Compound, Symmetry, Case, Theory, Remark, Smallest-magnitude principal value of the ¹⁷O hyperfine tensor [MHz], ¹⁷O A-tensor eigenvalue of intermediate magnitude [MHz], Largest-magnitude principal value of the ¹⁷O hyperfine tensor [MHz], A_iso^core(¹⁷O) [MHz]
rutile TiO2, P42/mnm, "vacancy of Ti, charge -3, spin 1/2, about C1 symmetry, nucleus: O with 3 Ti at 1.94 to 2.00 Å, 2.45 Å from the atom with the most spin", HSE06, this charge is never the stable one, -4.96, -5.22, -59.5, 15.5
monoclinic HfO2, P21/c, "Si on Hf's site next to a vacancy of O, charge -1, spin 1/2, on the O site with 3 Hf at a mean 2.08 Å, about C1 symmetry, nucleus: O with 1 Si at 1.70 Å and 2 Hf at 2.08 to 2.19 Å, 1.7 Å from the atom with the most spin", HSE06, -, -22.1, -23.6, -42.0, 4.03
InGaZnO4, P2/m, "N on O's site next to Zn on Ga's site, Ga and Zn ordered in rows, charge +3, spin 1/2, on the O site with 1 Ga and 3 In at a mean 2.15 Å, about C1 symmetry, nucleus: O with 1 N at 1.35 Å and 3 Zn at 2.07 to 2.19 Å, 1.35 Å from the atom with the most spin", HSE06, -, 7.37, 9.70, -59.1, 16.5
α-Al₂O₃, No. 167, "N_O center, charge 0, spin 1/2, about C2 symmetry, nucleus: O with 4 Al at 1.85 to 1.98 Å, 2.73 Å from the atom with the most spin, mean of 2 alike", HSE06, -, 0.22, 0.23, -6.67, 1.56
tetragonal SrTiO₃, No. 140, "V_Sr center, charge -1, spin 1/2, about C1 symmetry, nucleus: O with 2 Ti at 2.08 to 2.09 Å and 2 Sr at 2.72 to 2.78 Å, with the most spin", HSE06, this charge is never the stable one; some of the distortion may be the host's own, 76.4, 76.9, -291, 105
alpha-quartz SiO₂, No. 154, "Nb_Si center, charge -1, spin 1, about C2 symmetry, nucleus: O with 2 Si at 1.61 to 1.63 Å, 3.4 Å from the atom with the most spin, mean of 2 alike", HSE06, -, -0.14, -0.20, -1.29, 0.09
beta-Ga2O3, C2/m, "Na on Ga's site, charge -1, spin 1/2, on the Ga site with 6 O at a mean 2.00 Å, about C1 symmetry, nucleus: O with 2 Ga at 1.77 to 1.78 Å and 1 Na at 2.11 Å, 3.18 Å from the atom with the most spin", HSE06, -, -0.32, -0.40, -9.49, 2.33
monoclinic ZrO₂, -, "Al_Zr center, charge +1, spin 1, about C1 symmetry, nucleus: O with 3 Zr at 2.03 to 2.21 Å, 2.73 Å from the atom with the most spin", HSE06, "a lower, rearranged state exists", -0.81, -1.37, -13.4, 3.63
bixbyite In2O3, Ia-3, "Fe on In's site, charge 0, spin 5/2, on the In site with 6 O at a mean 2.19 Å, about C2 symmetry, nucleus: O with 1 Fe at 2.02 Å and 3 In at 2.21 to 2.24 Å, 2.02 Å from the atom with the most spin, mean of 2 alike", HSE06, -, -8.23, -9.81, -16.6, 3.11
zircon-type ZrSiO₄, -, "N_O center, charge 0, spin 1/2, about Cs symmetry, nucleus: O with 1 Si at 1.62 Å and 2 Zr at 2.13 to 2.27 Å, 2.81 Å from the atom with the most spin, mean of 2 alike", HSE06, -, 0.25, 0.38, -7.67, 1.92
wurtzite ZnO, No. 186, "(Hᵢ–V_Zn) defect complex, charge +1, spin 1, about Cs symmetry, nucleus: O with 4 Zn at 1.95 to 1.98 Å, 3.04 Å from the atom with the most spin, mean of 2 alike", HSE06, -, 1.10, 1.15, -7.88, 2.51
Si2N2O, Cmc21, "Zn on Si's site, charge +1, spin 3/2, about C1 symmetry, nucleus: O with 2 Si at 1.61 to 1.64 Å, 2.64 Å from the atom with the most spin", HSE06, not fully relaxed, -2.70, -2.79, -7.52, 1.16